When a Zn-on-Se antisite defect (ZnSe) in cubic ZnSe (optimal growth conditions for forming the defect) is calculated with r²SCAN with HSE06 band edges, the defect formation energy at the valence band maximum (q = +2) is 0.13 eV, the defect formation energy at the valence band maximum (q = +1) is 1.36 eV, the defect formation energy at the valence band maximum (q = 0) is 2.89 eV, the defect formation energy at the valence band maximum (q = -1) is 5.02 eV and the defect formation energy at the valence band maximum (q = -2) is 7.75 eV.
We ran r²SCAN with HSE06 band edges on Si-site P (PSi) in HP-clinoenstatite MgSiO<sub>3</sub> (optimal growth conditions for forming the defect) and found that its defect formation energy at the valence band maximum (q = +1) is -2.78 eV, its defect formation energy at the valence band maximum (q = 0) is 1.95 eV and its defect formation energy at the valence band maximum (q = -1) is 6.99 eV.
When an Al-on-Ga antisite defect (AlGa) in ordered Ga<sub>0.125</sub>Al<sub>0.875</sub>N (space group No. 8) (optimal growth conditions for forming the defect) is calculated with r²SCAN with HSE06 band edges, the defect formation energy at the valence band maximum (q = 0) is -0.10 eV.
When As-site C (CAs) in Ga<sub>5</sub>As<sub>3</sub>Se<sub>3</sub> (space group No. 25) (1c site at fractional coordinates (0.5, 0, 0.25), growth optimized for forming this defect) is calculated with r²SCAN+rVV10 with HSE06 band edges, the defect formation energy at the valence band maximum (q = 0) is 2.19 eV and the defect formation energy at the valence band maximum (q = -1) is 2.27 eV.